Si3N [Cmmm, no. 65], external pressure of 4.5 GPa by r2SCAN+rVV10 → atomic volume 23 Å³/atom
CaPt2Au4 [I4/mmm], +2.4% uniaxial strain along [110], other dimensions held by r2SCAN meta-GGA → calculated band gap 0.0 eV
ordered Cs0.5K0.5CaP [P4mm, no. 99] by WC → CBM effective mass 0.28 m_0
TlAu6La2 [P-3m1, no. 164] by DFT-LDA → heat of formation -0.6 eV/atom